{"formula": "2H-ScCuO2", "case": "substitutional Ta impurity at the Sc site (Ta_Sc), 1 of 8 replaced", "xc": "WC", "remark": "doubtful: it includes the strain energy of another functional's geometry", "substitution energy [eV]": 3.63}
{"formula": "MoRuRhCo intermetallic", "sg": "Pmm2, orthorhombic", "xc": "PET-OMat-S (machine-learned potential)", "volume [Å³ per atom]": 13.4}
{"formula": "Ca2TaIr4Si3 (calcium tantalum iridium silicide)", "sg": "P-4m2, tetragonal", "case": "neutral Si-on-Ir antisite (Si_Ir) (site 1 of 3), 30-atom supercell", "xc": "TM", "density of states within about 0.4 eV of the Fermi level [states/eV per atom]": 0.518}
{"formula": "Mn5Fe2Ni3 intermetallic", "sg": "P4/mmm, tetragonal", "xc": "PBEsol", "remark": "without LO-TO splitting", "highest zone-center phonon [cm⁻¹]": 301}
{"formula": "Nb3Ni5Sb5 (niobium nickel antimonide)", "sg": "C2, monoclinic", "case": "(100) slab, film thickness 9.2 Å", "xc": "LDA", "remark": "doubtful: it includes the strain energy of another functional's geometry", "surface energy [J/m²]": 1.94}
{"formula": "LaPtPdAl2 intermetallic", "sg": "P4/nmm, tetragonal", "xc": "PBEsol", "lowest optical phonon at the zone centre (negative if imaginary) [cm⁻¹]": 59.07}
{"formula": "Zr2VSe6 (zirconium vanadium selenide)", "sg": "C2/m, monoclinic", "xc": "r2SCAN+D3(BJ)", "density [g/cm³]": 5.324, "mean distance to the nearest neighbour [Å]": 2.598, "lattice constant b [Å]": 3.688, "β of the conventional cell [°]": 106.3, "mean distance from Zr to its 6 nearest neighbours [Å]": 2.672}
{"formula": "Cl2 Cs2 F4 Pt1 (100)", "sg": "I4/mmm, tetragonal", "case": "film thickness 7.0 Å", "xc": "LDA", "remark": "doubtful: it includes the strain energy of another functional's geometry", "surface energy [J/m²]": 0.19}